Calculated properties

* Mg2PdSi2 (magnesium palladium silicide) (space group C2/m): r2SCAN meta-GGA palladium 4d density of states at the Fermi energy per eV per palladium atom 0.16, silicon 3p density of states at the Fermi energy per eV per silicon atom 0.38
* Lu3AuO6 (lutetium gold oxide) (space group P-1): HSE06 hybrid DFT calculated energy band gap 3.53 eV
* La2NiPtN (lanthanum nickel platinum nitride) (space group P4/mmm): r2SCAN meta-GGA interband part of Im ε(ω) at a photon energy of 0.5 eV 31, interband part of Im ε(ω) at a photon energy of 0.75 eV 19, interband part of Im ε(ω) at a photon energy of 1 eV 13, interband part of Im ε(ω) at a photon energy of 1.25 eV 14, interband part of Im ε(ω) at a photon energy of 1.5 eV 14, interband part of Im ε(ω) at a photon energy of 2 eV 15
* Ti-Rh-Sn compound TiRh8Sn2 (space group Immm): r2SCAN meta-GGA ρλ along the worst axis 25.2 ×10⁻¹⁶ Ω m²